{"compound": "VMo3S7Se", "space_group": "P3m1", "method": "rVV10", "magnetic moment [μB/atom]": 0.1}